First-principles data

## Fm-3m NbN(100) on F-43m ScNiSb(100)
r2SCAN+rVV10 with HSE06 band edges results
remark: this method failed a lab check: a barrier's change between two metals on one substrate
Schottky barrier Φn: 0.118 eV
Schottky barrier Φp: 0.242 eV

## GaN/a-Al2Be2O5 interface
r2SCAN with hybrid band edges results
remark: a learned potential made the glass; this method failed a lab check: barrier for electrons
electron tunneling barrier: 2.78 eV

## monolayer ZrS2 on Re(10-10)
r2SCAN+rVV10 with HSE06 band edges results
remark: the sheet didn't stay whole; this method failed a lab check: a barrier's change between two contacts, against spectra
Schottky barrier Φn: 0.745 eV
Schottky barrier Φp: 1.24 eV

## interface between Rh(001) and LaScO3(001)
r2SCAN+rVV10 with HSE06 band edges results
Schottky barrier Φn: 2.72 eV

## MoSi2(001)/AgGaS2(110) interface
r2SCAN+rVV10 with HSE06 band edges results
remark: this method failed a lab check: a barrier's change between two metals on one substrate
Schottky barrier Φn: 0.692 eV
Schottky barrier Φp: 1.58 eV

## Tm on CdZnTe2(001)
r2SCAN with HSE06 band edges results
remark: this method failed a lab check: a barrier's change between two contacts on one III–V crystal; this method failed a lab check: a barrier's change between two nitrides or other such compounds on Si or Ge; 4f levels left out
Schottky barrier Φn: 0.0403 eV
Schottky barrier Φp: 1.44 eV

## Pt2Si(100)/SrSe(100) interface
r2SCAN+rVV10 with HSE06 band edges results
remark: this method failed a lab check: a barrier's change between two metals on one substrate
Schottky barrier Φn: 1.23 eV
Schottky barrier Φp: 1.71 eV

## interface between Ag(111) and LaGaO3(120)
r2SCAN+rVV10 with HSE06 band edges results
Schottky barrier Φn: 2.47 eV

## ErSi/SiGe(001) interface
r2SCAN with HSE06 band edges results
remark: this method failed a lab check: a barrier's change between two contacts on one III–V crystal; this method failed a lab check: a barrier's change between two nitrides or other such compounds on Si or Ge; 4f levels left out
Schottky barrier Φn: 0.589 eV
Schottky barrier Φp: 0.445 eV

## Cu(111)/Rb2O(111) interface
r2SCAN+rVV10 with HSE06 band edges results
remark: this method failed a lab check: a barrier's change between two metals on one substrate
Schottky barrier Φn: 2.03 eV
Schottky barrier Φp: 0.721 eV

## interface between Mo(110) and K-ended KMgF3(001)
r2SCAN+rVV10 with HSE06 band edges results
Schottky barrier Φn: 5.35 eV

## WC(10-10)/BaGeF6(11-20) interface
r2SCAN+rVV10 with HSE06 band edges results
remark: this method failed a lab check: a barrier's change between two metals on one substrate
Schottky barrier Φn: 3.36 eV
Schottky barrier Φp: 5.19 eV

## PdSi/Ge(110) interface
r2SCAN with HSE06 band edges results
Schottky barrier Φn: 0.711 eV
Schottky barrier Φp: -0.0579 eV

## ZrB12(100)/SbI3(0001) interface
r2SCAN+rVV10 with HSE06 band edges results
remark: this method failed a lab check: a barrier's change between two metals on one substrate
Schottky barrier Φn: 0.397 eV
Schottky barrier Φp: 1.79 eV

## IrO2(110)/Sr2TiO4(001) interface
r2SCAN+rVV10 with HSE06 band edges results
remark: this method failed a lab check: a barrier's change between two metals on one substrate
Schottky barrier Φn: 1.35 eV
Schottky barrier Φp: 2.18 eV

## V3B2(100)/SnF3(110) interface
r2SCAN+rVV10 with HSE06 band edges results
remark: this method failed a lab check: a barrier's change between two metals on one substrate
Schottky barrier Φn: 1.21 eV
Schottky barrier Φp: 2.76 eV

## P21/c MoO2(010) on Pn-3m SiC2N4(111)
r2SCAN+rVV10 with HSE06 band edges results
remark: this method failed a lab check: a barrier's change between two metals on one substrate
Schottky barrier Φn: 3.56 eV
Schottky barrier Φp: 2.00 eV

## Ti3AlN(110)/RbNdS2(10-14) interface
r2SCAN+rVV10 with HSE06 band edges results
remark: this method failed a lab check: a barrier's change between two metals on one substrate; 4f levels left out
Schottky barrier Φn: 0.617 eV
Schottky barrier Φp: 2.46 eV

## W2C(010)/4H SiC(10-10) interface
r2SCAN+rVV10 with HSE06 band edges results
remark: this method failed a lab check: a barrier's change between two metals on one substrate
Schottky barrier Φn: 1.90 eV
Schottky barrier Φp: 1.25 eV

## TiN(100)/RbAu(100) interface, fit 3
r2SCAN+rVV10 with HSE06 band edges results
remark: this method failed a lab check: a barrier's change between two metals on one substrate
Schottky barrier Φn: -0.236 eV
Schottky barrier Φp: 0.417 eV

## ZrSi(010)/cubic GeTe(100) interface
r2SCAN+rVV10 with HSE06 band edges results
remark: this method failed a lab check: a barrier's change between two metals on one substrate
Schottky barrier Φn: 0.414 eV
Schottky barrier Φp: -0.132 eV

## TiN(100)/NaInSe2(01-12) interface
r2SCAN+rVV10 with HSE06 band edges results
remark: this method failed a lab check: a barrier's change between two metals on one substrate
Schottky barrier Φn: 0.159 eV
Schottky barrier Φp: 1.62 eV

## Pbcn Mo2C(111) on I-42d SiO2(001)
r2SCAN+rVV10 with HSE06 band edges results
remark: this method failed a lab check: a barrier's change between two metals on one substrate
Schottky barrier Φn: 3.06 eV
Schottky barrier Φp: 4.77 eV

## ZrMo2(110)/InP(110) interface
r2SCAN+rVV10 with HSE06 band edges results
remark: this method failed a lab check: a barrier's change between two metals on one substrate
Schottky barrier Φn: 0.402 eV
Schottky barrier Φp: 0.980 eV

## hexagonal Co(0001)/ZnO(0001)A interface
r2SCAN+rVV10 with HSE06 band edges results
remark: this method failed a lab check: a barrier's change between two metals on one substrate
Schottky barrier Φn: 0.592 eV
Schottky barrier Φp: 1.93 eV

## As(0001)/BaCu4S3(010) interface
r2SCAN+rVV10 with HSE06 band edges results
remark: this method failed a lab check: a barrier's change between two metals on one substrate
Schottky barrier Φn: 0.347 eV
Schottky barrier Φp: 0.519 eV

## Pt(100)/Ba3P4(110) interface, fit 3
r2SCAN+rVV10 with HSE06 band edges results
remark: this method failed a lab check: a barrier's change between two metals on one substrate
Schottky barrier Φn: 0.681 eV
Schottky barrier Φp: 0.389 eV

## interface between RuAl(110) and LiYF4(112)
r2SCAN+rVV10 with HSE06 band edges results
Schottky barrier Φn: 3.83 eV

## Ag3Sn(100)/SrAu2O4(100) interface
r2SCAN+rVV10 with HSE06 band edges results
remark: this method failed a lab check: a barrier's change between two metals on one substrate
Schottky barrier Φn: 1.12 eV
Schottky barrier Φp: 2.00 eV

## ScAl3(111)/ZrSe2(0001) interface
r2SCAN+rVV10 with HSE06 band edges results
remark: this method failed a lab check: a barrier's change between two metals on one substrate
Schottky barrier Φn: 0.150 eV
Schottky barrier Φp: 0.695 eV

## GaN/a-SrO interface
r2SCAN with hybrid band edges results
remark: a learned potential made the glass; this method failed a lab check: barrier for electrons
electron tunneling barrier: 0.857 eV

## Pm-3m Cu3Au(110) on P-3m1 Mg3Nb6O11(11-20)
r2SCAN+rVV10 with HSE06 band edges results
remark: this method failed a lab check: a barrier's change between two metals on one substrate
Schottky barrier Φn: 0.478 eV
Schottky barrier Φp: 0.704 eV